Simulation summary

| Formula | Space group | Method | Softest optical mode frequency at q = 0 (negative if unstable) [cm^-1] |
|---|---|---|---|
| Co4PdNi | Amm2 | PBEsol | 104.2 |
| Ti$_5$NbRu$_6$ | Immm | PBEsol | 144.7 |
| Sc$_2$Ge$_2$Se$_5$ | Cm | PET-OMat-S (machine-learned potential) | 20.49 |
| La$_3$As$_2$S | Immm | PET-OMat-S (machine-learned potential) | 90.08 |